Computed values

HSE06 ΔSCF on r²SCAN geometries gives an O atom (neighbours Ga at 1.93 Å (which has 6 O), Ga at 2.02 Å (5 O), In at 2.22 Å (6 O), In at 2.23 Å (6 O); 3.0 Å from the defect) at an O vacancy (charge +2; the missing O was bonded to 2 In and 1 Ga; nearest metals Ga at 2.0 Å, In at 2.2 Å, In at 2.6 Å, In at 3.0 Å and Ga at 3.4 Å) in amorphous indium-gallium oxide (2:1 In:Ga) (remark: not checked against measurements; a learned potential made the glass; without the cell's charged background, about 0.2 eV higher per unit of positive charge) an E_B(O 1s) − ⟨E_B(O 1s, defect-free film)⟩ of -0.06 eV.
ωB97M-V/SMD//B3LYP-D4 predicts that the wet-etch step in which aqueous F⁻ with NH4⁺ cleaves the Si-Si bond of SiF3-SiH3 (cluster model of Si) (extra explicit H2O: 3, etchant: 1 mol/L, preassociated, mechanism: associative) (remark: this method missed its lab check) has a gas-phase electronic contribution to ΔG‡ at 25 °C of 158.6 kJ/mol, a continuum solvation contribution to the Gibbs energy of activation at 25 °C of -80.2 kJ/mol, a ΔZPE‡ at 25 °C of -3.8 kJ/mol, a ΔH‡_thermal (25 °C, excl. ZPE) of -4.8 kJ/mol and an entropic contribution (−TΔS‡) to the Gibbs free energy of activation at 25 °C of 12.0 kJ/mol.